{"formula": "GaLaN", "sg": "#166", "case": "(01-12) slab, terminated by La over Ga", "xc": "r2SCAN", "tensile surface stress averaged over directions [N/m]": 0.8}
{"formula": "CaAgF3", "sg": "Pnma", "case": "(010) surface, ending in half a plane of AgF over F", "xc": "r2SCAN", "tensile surface stress averaged over directions [N/m]": -0.4}
{"formula": "CoMoB", "sg": "#62", "case": "(210) slab, terminated by B over Mo", "xc": "r2SCAN", "tensile surface stress averaged over directions [N/m]": 3.8}
{"formula": "MnAu2", "sg": "I4/mmm", "case": "(110) surface, ending in MnAu2 over MnAu2", "xc": "r2SCAN", "tensile surface stress averaged over directions [N/m]": 1.7}